Within PBEsol, FeMnTi2 [#225] is found to have an average DOS within approximately ±0.2 eV of the Fermi level of 0.746 states/eV per atom, an avg. Fermi velocity vF of 3.760 10⁵ m/s, a spin polarization near the Fermi level of -26.71 % and a highest spin magnetic moment among all atomic sites of 0.417 μ_B.
The (001) surface of Ca3InGa [Cmcm] (10.5 Å film) was studied in MACE-MPA-0 (machine-learned potential), where its surface energy γ equals 0.55 J m-2.